Simulation summary

## HfCu4Zn (F-43m)
vdW-DF3-opt1 results
density of states within about 0.2 eV of the Fermi level: 0.198 states/eV per atom